DFT results

At the ωB97M-V//ωB97X-D3(BJ) level, the gas-phase dissociation AlH3(thf)⁻ (in loosely held pieces) → AlH2(thf)⁻ (as loosely held pieces) + H (thf: tetrahydrofuran) (remark: not checked against measurements; the ion is at best metastable; a dipole-bound anion wouldn't show in this basis) shows a dissociation energy at 0 K of 2.76 eV.
At the ωB97M-V//ωB97X-D3(BJ) level, the gas-phase dissociation Ni(CO)2(py)⁺ → Ni(CO)2 + pyridine⁺ (py: pyridine) (remark: not checked against measurements; the double hybrid and the other functionals disagree) shows a dissociation energy at 0 K of 4.07 eV.